| formula | symmetry | method | avg. m_h* at the HSE06 level [m0] |
|---|---|---|---|
| Ag1 Al1 Be1 Mg1 Se4 | I-4 | HSE06 with spin-orbit coupling where it matters, averaged at 300 K, over all directions | 1.18 |